{"formula": "Nb3Se2", "sg": "R-3m, rhombohedral", "xc": "BEEF-vdW", "minimum optical phonon frequency ω_min at the Γ point (imaginary modes negative) [cm^-1]": -81.26}
{"formula": "AuCa3N", "sg": "Pm-3m, cubic", "case": "under uniaxial strain of -2.4% in the [001] direction", "xc": "r2SCAN", "minimum optical phonon frequency ω_min at the Γ point (imaginary modes negative) [cm^-1]": 73.17}
{"formula": "AgNb5", "sg": "Cmmm, orthorhombic", "case": "+3% strain along [100], no Poisson relaxation", "xc": "HSE06", "minimum optical phonon frequency ω_min at the Γ point (imaginary modes negative) [cm^-1]": 88.46}
{"formula": "Ti3SnCGe3", "sg": "P3m1, trigonal", "xc": "SevenNet-0 (machine-learned potential)", "minimum optical phonon frequency ω_min at the Γ point (imaginary modes negative) [cm^-1]": -78.08}
{"formula": "Zn2MgP2", "sg": "P-3m1, trigonal", "xc": "SevenNet-l3i5 (machine-learned potential)", "minimum optical phonon frequency ω_min at the Γ point (imaginary modes negative) [cm^-1]": 70.35}
{"formula": "TlSiS3", "sg": "P-31m", "case": "+1.5% biaxial strain in the (0001) plane", "xc": "LDA", "minimum optical phonon frequency ω_min at the Γ point (imaginary modes negative) [cm^-1]": 25.56}
{"formula": "Mg3Pd2Sc3Si", "sg": "P-62m, hexagonal", "xc": "HSE06", "minimum optical phonon frequency ω_min at the Γ point (imaginary modes negative) [cm^-1]": 84.94}
{"formula": "Ba2SrMn2O8", "sg": "R-3m", "case": "-1.5% biaxial strain in the (0001) plane", "xc": "HSE06", "minimum optical phonon frequency ω_min at the Γ point (imaginary modes negative) [cm^-1]": -52.32}
{"formula": "Zn3Co", "sg": "I4/mmm, tetragonal", "case": "using the CoPt3 cell parameters", "xc": "PBEsol", "minimum optical phonon frequency ω_min at the Γ point (imaginary modes negative) [cm^-1]": 101.6}
{"formula": "ordered InP0.5Sb0.5", "sg": "I-42d, tetragonal", "xc": "PET-MAD-S 1.6 (machine-learned potential)", "minimum optical phonon frequency ω_min at the Γ point (imaginary modes negative) [cm^-1]": 49.25, "lattice thermal conductivity (κxx + κyy + κzz)/3 at room temperature [W/(m K)]": 12.60, "lattice thermal conductivity perpendicular to the c axis at room temperature [W/(m K)]": 12.73, "c-axis κ_lat at room temperature [W/(m K)]": 12.32, "average κL at room temperature (isotopically pure) [W/(m K)]": 12.65}
{"formula": "AuSiAs", "sg": "R3m, rhombohedral", "case": "under uniaxial strain of +3% in the [11-20] direction", "xc": "PBEsol", "minimum optical phonon frequency ω_min at the Γ point (imaginary modes negative) [cm^-1]": 77.63}
{"formula": "TiRh3", "sg": "Pm-3m", "case": "+1.5% uniaxial strain along [111]", "xc": "r2SCAN", "minimum optical phonon frequency ω_min at the Γ point (imaginary modes negative) [cm^-1]": 161.5}
{"formula": "WZrBaO6", "sg": "P312, trigonal", "xc": "r2SCAN", "minimum optical phonon frequency ω_min at the Γ point (imaginary modes negative) [cm^-1]": 41.11, "average ε∞": 3.821, "directionally averaged long-wavelength refractive index": 1.955, "birefringence Δn (ne − no)": -0.251}
{"formula": "SnSrNa2Br6", "sg": "R3, rhombohedral", "xc": "r2SCAN", "minimum optical phonon frequency ω_min at the Γ point (imaginary modes negative) [cm^-1]": 45.61}
{"formula": "InCd2AgS4", "sg": "I-42m, tetragonal", "case": "P = 1.5 GPa", "xc": "SevenNet-l3i5+D3(BJ) (machine-learned potential)", "minimum optical phonon frequency ω_min at the Γ point (imaginary modes negative) [cm^-1]": 33.97}
{"formula": "C2Cl4S2", "sg": "P21/c, monoclinic", "xc": "rVV10", "minimum optical phonon frequency ω_min at the Γ point (imaginary modes negative) [cm^-1]": 13.42}
{"formula": "CuPtLa2N", "sg": "P4/mmm, tetragonal", "xc": "HSE06", "minimum optical phonon frequency ω_min at the Γ point (imaginary modes negative) [cm^-1]": 43.37}
{"formula": "InRu2Hf", "sg": "P4/mmm, tetragonal", "xc": "PBEsol", "minimum optical phonon frequency ω_min at the Γ point (imaginary modes negative) [cm^-1]": 102.6, "basal-plane ρe-ph at room temperature [uOhm cm]": 13.62, "phonon-limited resistivity along the c axis at room temperature [uOhm cm]": 8.579, "total EPC strength λ": 0.217, "300 K electron mean free path [nm]": 11.60}
{"formula": "Al4S4TeSe", "sg": "Cm, monoclinic", "xc": "rVV10", "minimum optical phonon frequency ω_min at the Γ point (imaginary modes negative) [cm^-1]": 40.09}
{"formula": "BiSbS3", "sg": "Pmn21, orthorhombic", "xc": "r2SCAN+D3(BJ)", "minimum optical phonon frequency ω_min at the Γ point (imaginary modes negative) [cm^-1]": 18.59}
{"formula": "Ga5P3Sb2", "sg": "R3m", "case": "+3% biaxial strain in the (11-20) plane", "xc": "PBEsol", "minimum optical phonon frequency ω_min at the Γ point (imaginary modes negative) [cm^-1]": 38.28}
{"formula": "chalcopyrite CuGaSe2", "sg": "I-42d", "case": "-0.8% uniaxial strain along [100]", "xc": "PBEsol", "minimum optical phonon frequency ω_min at the Γ point (imaginary modes negative) [cm^-1]": 63.09}
{"formula": "AlLi2BS4", "sg": "I-4, tetragonal", "xc": "WC", "minimum optical phonon frequency ω_min at the Γ point (imaginary modes negative) [cm^-1]": 130.2}
{"formula": "Zn5Hg2S5Te2", "sg": "R3m, rhombohedral", "xc": "Stillinger-Weber (force field)", "minimum optical phonon frequency ω_min at the Γ point (imaginary modes negative) [cm^-1]": 28.62}
{"formula": "ordered In0.4Ga0.6N", "sg": "Imm2, orthorhombic", "xc": "r2SCAN", "minimum optical phonon frequency ω_min at the Γ point (imaginary modes negative) [cm^-1]": 92.86}
{"formula": "Al3Ga2O8", "sg": "C2/m, monoclinic", "case": "under biaxial strain of +2% in the (010) plane, other dimensions fixed", "xc": "PBEsol", "minimum optical phonon frequency ω_min at the Γ point (imaginary modes negative) [cm^-1]": 155.1}
{"formula": "Cu2Te2S", "sg": "C2/m, monoclinic", "case": "ε_biax = +1.5% in the (001) plane", "xc": "PBEsol", "minimum optical phonon frequency ω_min at the Γ point (imaginary modes negative) [cm^-1]": 36.30}
{"formula": "Rb2SeBr4", "sg": "I4/mmm, tetragonal", "case": "ε_biax = -1% in the (110) plane", "xc": "SG4", "minimum optical phonon frequency ω_min at the Γ point (imaginary modes negative) [cm^-1]": 26.64, "average ε∞": 3.291, "directionally averaged long-wavelength refractive index": 1.814}
{"formula": "FeLiF6", "sg": "R-3, rhombohedral", "case": "using the LiOsF6 cell parameters", "xc": "r2SCAN", "minimum optical phonon frequency ω_min at the Γ point (imaginary modes negative) [cm^-1]": 75.08}
{"formula": "β-PbO2", "sg": "P42/mnm", "case": "-2.4% biaxial strain in the (100) plane", "xc": "LDA", "minimum optical phonon frequency ω_min at the Γ point (imaginary modes negative) [cm^-1]": 86.79}
{"formula": "Ag3Zr6TiHf2", "sg": "Cmmm, orthorhombic", "case": "under biaxial strain of +3% in the (001) plane, other dimensions fixed", "xc": "PBEsol", "minimum optical phonon frequency ω_min at the Γ point (imaginary modes negative) [cm^-1]": 73.88}
{"formula": "HfTiSSe3", "sg": "P3m1, trigonal", "xc": "rVV10", "minimum optical phonon frequency ω_min at the Γ point (imaginary modes negative) [cm^-1]": 24.91}